First-principles data

HSE06 run on YGeBi(001) slab in #63, 12.4 Å thick film finished: density of states N(E) averaged over approximately EF ± 0.2 eV = 0.412 states/eV per atom
LDA run on Zr₃TiN in #166 finished: density of states N(E) averaged over approximately EF ± 0.4 eV = 0.947 states/eV per atom